Simulation summary

At the ωB97X-D3(BJ) level, gaseous ScCl3(thf)⁻ (doublet, anion of: trichloro(tetrahydrofuran)scandium) shows a shortest distance from the central scandium atom to a ligand chlorine atom of 2.420 Å, a longest center-to-ligand Sc–Cl distance of 2.476 Å, a Sc–O distance of 2.318 Å, a Cl-Sc-Cl bond angle (min.) of 110 °, a widest Cl–Sc–Cl angle of 130 ° and a narrowest Cl–Sc–O angle of 83 °.

At the r2SCAN ΔSCF on r2SCAN+rVV10 geometries level, a C atom (bonded to 3 H and C; one of 3 alike) of intact adsorbed tBuCOOH on hydroxylated monoclinic HfO2(-111), with 2.3 terminal OH and 2.3 bridging OH per nm² (coverage 0.76 per nm²) (remark: not checked against measurements; at best metastable, as a reacted form is lower) shows a core-level C 1s binding-energy shift (relative to C bonded to 3 H and C in gaseous tBuCOOH, a mean over 3 such atoms) of -0.67 eV, an initial-state part of the C 1s shift (relative to C bonded to 3 H and C in gaseous tBuCOOH, a mean over 3 such atoms) of 0.42 eV and a final-state (screening) part of the C 1s shift (relative to C bonded to 3 H and C in gaseous tBuCOOH, a mean over 3 such atoms) of -1.09 eV.

At the LAK on r2SCAN geometries level, an O atom (bonded to 4 In; 3.12 Å from the defect) at an O vacancy holding one H (charge +1; as H on metal; the missing O was bonded to 4 In; nearest metals In at 2.0 Å, In at 2.3 Å, In at 2.4 Å, In at 2.8 Å and In at 4.0 Å) in In2O3 with an amorphous structure (remark: such values missed their lab check; a learned potential made the glass) shows a ¹⁷O QCC (C_Q) of 3.01 MHz.

At the GGA-PBEsol level, the band of the O-H stretch of weakly hydrogen-bonded OH bonded to Si (the higher in wavenumber of 2 such; 2 modes per cell) at the reacting site before the step O-H* + SiMe3(OMe) → O-SiMe2(OMe)* + CH4 on α-cristobalite SiO2(101) with 4.9 single silanols per nm² (1.6 nm² cell) shows an average length of the stretching bonds of 0.979 Å.

According to binary-encounter-Bethe (BEB) theory on Hartree-Fock orbitals with an ωB97M-V threshold, gaseous SnF(hmds) (name: (bis(trimethylsilyl)amido)fluorotin) (remark: not checked against measurements) has an energy of the electron-impact ionisation cross-section maximum of 74 eV.

At the PBE0-D3(BJ)/SMD//B3LYP-D4 with no outer waters level, the aqueous conversion of [FeCl3(OH)(H2O)]⁻ (trigonal bipyramidal, sextet) to [FeCl3(OH)]⁻ (tetrahedral, sextet) (any H2O consumed or released counted as liquid water) (remark: not checked against measurements) shows a ΔG° at 25 °C of -22.8 kJ/mol.

At the ωB97M-V//ωB97X-D3(BJ) level, the gas-phase dissociative ionization e⁻ + Zn(NMe2)2 → Zn(NMe2) + NMe2⁺ (rearranged) + 2 e⁻ (remark: not checked against measurements) shows a 0 K thermochemical threshold energy of 8.72 eV.

At the GGA-PBEsol level, anti-site disordering in tetragonal Ru2Al3 (I4/mmm) (Bragg–Williams order parameter 0.00, with 1 for perfect order and 0 for complete disorder, initialized ferromagnetically) (remark: the lattice partly rebuilt itself on relaxing; a cell changed shape, which a film might not allow; relaxed without spin) shows a ρ_calc of 6.66 g/cc and a volume change relative to the perfect crystal with the same number of lattice sites (uncertainty at least 0.5 percentage points) of 4.7 %.